Calculated properties

Calculations on the I_{Br} defect (4-fold site) in CsBr3 in No. 62 (1 in every 24 substituted) with PBEsol+D3(BJ) yield a computed widest gap in the density of states around E_F of 2.272 eV and a computed HOMO-LUMO gap of 2.272 eV.
Calculations on Al5Ga3P4As4 in No. 1 with PET-OMat-S (machine-learned potential) yield a Hill shear modulus of 22.66 GPa, a Hill Young's modulus E_H of 62.08 GPa, a maximum zone-centre vibrational frequency of the computational cell of 333.8 cm-1, a mixing energy relative to Al2PAs and Ga2PAs in the C2/m structure of 12.20 meV/atom, an isotropic Poisson ratio (VRH) of 0.370 and a polycrystalline longitudinal sound velocity of 4.957 km/s.